Simulation summary

Calculations on the silicon–vacancy complex ($\mathrm{Si_{C}}$–$\mathrm{V_{C}}$) in 4H-SiC (both defects at cubic (k) sites of the C sublattice, net magnetic moment 1 μB when the charge is -1 and 0 μB when it is -2) with HISS (remark: the same atoms are lower as another defect; it has rearranged away from the named sites; the carrier changes its orbital on the way; one vibration describes it poorly; other motions may carry the capture; such barriers missed their lab check, and real ones can be far lower) yield a Marcus barrier height for hole trapping at the defect with charge -2 of 1.64 eV. Calculations on the gold–silicon complex ($\mathrm{Au_{Si}}$–$\mathrm{Si_{i}}$) in diamond cubic Si (spin state with total moment 0 μB for defect charge +1 and 1 μB for defect charge 0) with HSE06 (remark: it has rearranged away from the named sites; one charge is never the lowest (negative U); other motions may carry the capture; one vibration describes it poorly; from an extrapolated curve; such barriers missed their lab check, and real ones can be far lower) yield a Marcus barrier height for hole trapping at the defect with charge 0 of 1.08 eV.